First-principles data

## RuCuAl4 in P4/nmm, (100) surface, 4.1 Å film
r²SCAN+SOC results
average DOS within approximately ±0.2 eV of the Fermi level: 0.541 states/eV per atom

## In2GaAs3 in I-4m2, (100) surface, 4.2 Å film
LDA results
calculated energy gap: 1.09 eV

## ordered Ge₀.₅Si₀.₅S₂ in I4̄, #82, substitutional B impurity at the Si site, 1 in 5
PBE results
a-axis lattice constant: 5.641 Å
cell length c: 8.922 Å
average distance from the dopant site to its 4 nearest neighbors: 1.931 Å
change in cell volume per atom: -2.845 %

## ScNb₃Re₂ in Imm2, #44
PET-OMAD-S (machine-learned potential) results
bulk modulus B0: 188 GPa

## NaTaN₂ in R3̄m, #166, neutral Ta-site vacancy, 28-atom cell
HSE06 results
remark: doubtful: the moment doesn't fit the electron count, so bands are partly filled on this k-mesh
calculated largest Eg near the Fermi energy: 1.617 eV
calculated E_gap (HOMO-LUMO): 0.000 eV
total magnetic moment per cell: 2 μ_B
largest local magnetic moment (spin contribution): 0.366 μ_B

## Sn₂Si₄C₅Ge in P3m1, #156, neutral Sn-site vacancy (site 2 of 2), 36-atom cell, from the pure elements
PET-MAD-S 1.6 (machine-learned potential) results
formation energy E_f: 4.70 eV

## HfTi₂N₃ in Immm, #71
AM05 results
average DOS within approximately ±0.2 eV of the Fermi level: 0.421 states/eV per atom

## (010)-oriented InGaAsP surface in Pmc2₁, #26, 14.3 Å film
PBE results
average nearest-neighbor distance ⟨dNN⟩: 2.477 Å
vertical distance between the film's topmost and bottommost nuclei: 12.35 Å
minimum nearest-neighbour distance: 2.412 Å